DFT results

When an O atom (bonded to 1 In and 2 Ga; 2.57 Å from the defect) at an O vacancy holding one H (charge -1; as H on metal; the missing O was bonded to 3 Ga; nearest metals Ga at 1.9 Å, Ga at 2.2 Å, Ga at 2.5 Å, Ga at 2.5 Å and Ga at 2.9 Å) in amorphous In-Ga oxide (In:Ga = 1:2) is calculated with DFT-r2SCAN (remark: such values missed their lab check; a learned potential made the glass; metals trap two of the electrons, and in HSE06 such forms are almost never as stable as charge +1; includes a lasting rearrangement of the glass), the C_Q (e²qQ/h) of ¹⁷O is 4.39 MHz and the EFG tensor asymmetry is 0.19.